Simulation summary

CuSO$_4$ (cupric sulfate) in P2$_1$/m, freestanding sheet, 3L by rVV10 (remark: not the ground state; doubtful) → hole conductivity effective mass (directional harmonic mean) 2.138 m0